FePt3Co8 in P2/m / PET-OMat-S (machine-learned potential) / lowest optical phonon at the zone centre (negative if imaginary): 81.91 cm⁻¹